## Nb12Rh3Ir (space group Pmmm)
r²SCAN results
real relative permittivity (n² − k²) at 633 nm: -5.4
imaginary part of the relative permittivity at 633 nm: 37

## RhPtIn4 (space group #123)
r²SCAN results
real relative permittivity (n² − k²) at 633 nm: -8.4
imaginary part of the relative permittivity at 633 nm: 6.4

## Cu2ZnInSe4 (space group I-42m)
r²SCAN results
real relative permittivity (n² − k²) at 633 nm: 4.6
imaginary part of the relative permittivity at 633 nm: 0.86

## BiPt4Te8 (space group #166)
r²SCAN+rVV10 results
real relative permittivity (n² − k²) at 633 nm: -3.5
imaginary part of the relative permittivity at 633 nm: 21

## Y2Pt4GaAl (space group #164)
r²SCAN results
real relative permittivity (n² − k²) at 633 nm: -5.0
imaginary part of the relative permittivity at 633 nm: 12

## Ag4Au2Sn3 (space group #12)
r²SCAN results
real relative permittivity (n² − k²) at 633 nm: -12
imaginary part of the relative permittivity at 633 nm: 22

## Hf6ZnIn (space group P4/mmm)
r²SCAN results
real relative permittivity (n² − k²) at 633 nm: -6.1
imaginary part of the relative permittivity at 633 nm: 27

## La3Ir4Ga2 (space group C2/m)
r²SCAN results
real relative permittivity (n² − k²) at 633 nm: -0.80
imaginary part of the relative permittivity at 633 nm: 20

## Au6SnBi (space group #25)
r²SCAN results
real relative permittivity (n² − k²) at 633 nm: -13
imaginary part of the relative permittivity at 633 nm: 23

## MnFeSi4 (space group #123)
r²SCAN results
real relative permittivity (n² − k²) at 633 nm: 18
imaginary part of the relative permittivity at 633 nm: 13

## SrCu7Zn5 (space group #44)
r²SCAN results
real relative permittivity (n² − k²) at 633 nm: -18
imaginary part of the relative permittivity at 633 nm: 12

## CaLaGa2 (space group #123)
r²SCAN results
real relative permittivity (n² − k²) at 633 nm: -7.7
imaginary part of the relative permittivity at 633 nm: 28

## Hf6CN5 (space group C2/m)
r²SCAN results
real relative permittivity (n² − k²) at 633 nm: -14
imaginary part of the relative permittivity at 633 nm: 2.4

## PdSb2 (space group Pa-3)
r²SCAN results
real relative permittivity (n² − k²) at 633 nm: -0.10
imaginary part of the relative permittivity at 633 nm: 39

## Sc2Co3Al9 (space group #63)
r²SCAN results
real relative permittivity (n² − k²) at 633 nm: 10
imaginary part of the relative permittivity at 633 nm: 24

## RbYbS2 (space group #166)
r²SCAN+rVV10 results
real relative permittivity (n² − k²) at 633 nm: 3.9
imaginary part of the relative permittivity at 633 nm: 1.0